DFT results

We ran r²SCAN on ZrB2/Ge(110) and found that its interface energy per unit area is 1.48 J m-2.
We ran r2SCAN+rVV10 with HSE06 band edges on SrZnO2(001) on top of K2PdCl6(111) and found that its VBO (SrZnO2 − K2PdCl6) is 0.80 eV and its CBO (SrZnO2 − K2PdCl6) is 2.52 eV.
When Si3Ge(110) [diamond structure (100)] on top of Sr3Ti2O7(001) is calculated with r2SCAN+rVV10 with HSE06 band edges, the VBO (Si3Ge − Sr3Ti2O7) is 3.32 eV and the CBO (Si3Ge − Sr3Ti2O7) is 0.69 eV.
When niobium in rhodium at 650 K is calculated with r²SCAN, the free energy of solute segregation to grain boundaries is -0.211 eV, the grain boundary segregation energy for the lowest-energy site is -0.207 eV and the lattice volume expansion per solute atom is 3.485 Å³.
When a-HfO2 with a crystalline TiWN2 metal gate, interfacial oxygen 2 nm⁻² is calculated with r²SCAN (remark: a learned potential made the glass; this method failed its lab check), the effective work function is 4.425 eV.
When a-HfO2 with a largely disordered IrMg metal gate, interfacial oxygen 4.5 nm⁻² is calculated with r²SCAN (remark: a learned potential made the glass; this method failed its lab check), the effective work function is 4.244 eV.
We ran r2SCAN+rVV10 on Mo(110) on WS2(0001) and found that its minimum distance across the interface d_min is 2.45 Å and its interface dipole is 0.10 eV.
We ran r2SCAN+rVV10 with HSE06 band edges on Fd-3m La2Zr2O7(110) on P-43m Cu3TaS4(110) and found that its VBO (La2Zr2O7 − Cu3TaS4) is -1.86 eV and its CBO (La2Zr2O7 − Cu3TaS4) is 0.84 eV.
When B13C2(0001) deposited on MgMoN2(0001) is calculated with r2SCAN+rVV10 with HSE06 band edges (remark: this method failed a lab check: a barrier's change between two metals on one substrate), the Schottky barrier to the conduction band is 0.88 eV and the Schottky barrier to the valence band is 0.40 eV.
We ran r2SCAN+rVV10 on MnGa(101) on rhombohedral MoS2(0001) (remark: this method failed a lab check: work of separation) and found that its separation work is 0.54 J m-2.
We ran dielectric-dependent PBE0 on a-Al0.9Si0.1O1.55/4H-SiC (remark: a learned potential made the glass) and found that its calculated insulator band gap is 7.502 eV.
When MoN/AlAs(001) is calculated with r2SCAN with HSE06 band edges (remark: this method failed a lab check: a barrier's change between two contacts on one III–V crystal; this method failed a lab check: a barrier's change between two nitrides or other such compounds on Si or Ge), the Schottky barrier to the conduction band is 1.20 eV and the Schottky barrier to the valence band is 0.79 eV.
When TlF(001) on top of MgMoN2(10-10) is calculated with r2SCAN+rVV10 with HSE06 band edges, the VBO (TlF − MgMoN2) is -3.19 eV and the CBO (TlF − MgMoN2) is -0.97 eV.
When YPO4(100) with a Sb(0001) overlayer is calculated with r2SCAN+rVV10, the interfacial distance is 2.56 Å.
When hexagonal NbN(10-10) on NaInSe2(10-14) is calculated with r2SCAN+rVV10 (remark: this method failed a lab check: work of separation), the separation work is 0.41 J m-2.
When Ti2AlN(0001) deposited on CoAl2O4(111) is calculated with r2SCAN+rVV10 with HSE06 band edges (remark: this method failed a lab check: a barrier's change between two metals on one substrate), the Schottky barrier to the conduction band is 2.32 eV and the Schottky barrier to the valence band is 2.77 eV.
When YGa2 on GaN(10-10) is calculated with r2SCAN with HSE06 band edges (remark: this method failed its lab check), the Schottky barrier to the conduction band is 0.78 eV and the Schottky barrier to the valence band is 2.37 eV.
When a-Hf0.9Si0.1O2/Ga2AsP is calculated with r²SCAN (remark: a learned potential made the glass; this method failed its lab check), the dielectric layer mass density is 8.129 g/cm3 and the insulator's high-frequency relative permittivity ε_∞ is 3.819.
When amorphous SiO2/largely crystalline HfO2 with a mixed oxide layer of 75% Dy and 25% Sn is calculated with r²SCAN (remark: a learned potential made the glass), the threshold voltage shift is -0.245 V, the thickness added by the inserted layer is 2.592 Å and the ΔE per cation vs. crystalline oxide is 0.143 eV.
We ran r2SCAN+rVV10 with HSE06 band edges on tetragonal BaTiO3(110) on top of Sr2Sn(001) and found that its VBO (BaTiO3 − Sr2Sn) is -3.70 eV and its CBO (BaTiO3 − Sr2Sn) is -0.95 eV.
When a-Mg0.8Ti0.2O1.03N0.11/InP is calculated with r2SCAN with hybrid band edges (remark: a learned potential made the glass; this method failed its lab check), the CBO (Mg0.8Ti0.2O1.03N0.11 − InP) is 2.229 eV and the VBO (InP − Mg0.8Ti0.2O1.03N0.11) is 1.75 eV.
When Te2SO7(010) on La2SiO5(010) is calculated with r2SCAN+rVV10, the separation work is 0.21 J m-2, the minimum distance across the interface d_min is 2.74 Å and the interface dipole is -0.62 eV.
When PtCoO2(0001) on Ca3SnO(110) is calculated with r2SCAN+rVV10 (remark: this method failed a lab check: work of separation), the separation work is 3.77 J m-2.
When YIr/Ga2AsP(001) is calculated with r²SCAN, the interface energy per unit area is -0.51 J m-2.